## trigonal ordered Cd$_{0.5}$Mg$_{0.5}$O (P3m1, no. 156), Mg$_{Cd}^{×}$, 36 atoms per supercell
HSE06 results
calculated largest gap near E$_F$: 2.359 eV
calculated gap between the highest occupied and lowest unoccupied levels: 2.359 eV

## tetragonal Co2 Fe1 Pd1(110) (P4mm, no. 99), 3.7 Å thick film
EAM (force field) results
surface energy σ: 1.88 J m-2

## orthorhombic Ge2 Si2 Ta1 Ti1 (F222, no. 22)
MACE-MPA-0 (machine-learned potential) results
remark: without LO-TO splitting
maximum zone-center phonon frequency (no LO-TO splitting): 327 cm⁻¹

## monoclinic ordered Mo$_{0.5}$W$_{0.5}$Se$_2$ (C2/m, no. 12)
PBE+D3(BJ) results
average interlayer spacing: 6.378 Å